Calculated properties

alpha-quartz SiO$_2$ (P3$_2$21, trigonal); r2SCAN meta-GGA; net magnetic moment 0.00 μB per atom
ordered Ni$_2$Sn$_{0.5}$Ge$_{0.5}$O$_4$ (Immm, orthorhombic); r2SCAN+U; net magnetic moment 0.00 μB per atom